Computed values

| compound | space group | method | remark | formation energy from the elements [eV/atom] |
|---|---|---|---|---|
| BNi₃Zn | No. 221 | GGA-PBE | - | -0.16 |
| GeSb2S4 | I-4m2 | GGA-PBE | - | -0.14 |
| AlN₆Sc₅ | No. 10 | GGA-PBEsol | - | -1.93 |
| Mn2SeTe | C222 | DFT-LDA | doubtful: it includes the strain energy of another functional's geometry | -0.12 |